[MS-B86bl] HfZrO4 (I-4m2), under 2.5 GPa: volume = 14.1 Å³ per atom
[PET-MAD-S 1.6 (machine-learned potential)] ZnAl2GeN4 (Pm): volume = 10.9 Å³ per atom
[PET-OMAD-S (machine-learned potential)] Ta2WN3 (Cm): volume = 10.5 Å³ per atom
[PET-MAD-S 1.6 (machine-learned potential)] MgCdZn3Te5 (Imm2): volume = 30.8 Å³ per atom
[PBEsol] Co4As3PSeS3 (R3): volume = 13.9 Å³ per atom
[MACE-MPA-0 (machine-learned potential)] V3Nb3Ir2 (R32): volume = 15.3 Å³ per atom
[PBEsol] HfNbInAl (P4mm): volume = 18.6 Å³ per atom
[HSE06] Sc4SnC2Sb (P-6m2): volume = 18.0 Å³ per atom